Calculated properties

* monoclinic ordered Zr0.25Hf0.75O2 in P2/m: GGA-PBEsol average of the 6 shortest interatomic distances from the Hf site 2.078 angstrom
* NaMgAs in P4/nmm: GGA-PBEsol (remark: doubtful) εs 17
* Mg3Al2N4 in C2/c, -1.5% biaxial strain in the (010) plane: HSE06@PBE calculated band gap 4.2 eV
* delafossite silver aluminate in R-3m, -2.4% uniaxial strain along [0001]: PET-OMat-S (machine-learned potential) strain energy 8.883 meV atom⁻¹, uniaxial stress σ (positive in tension) -10.70 GPa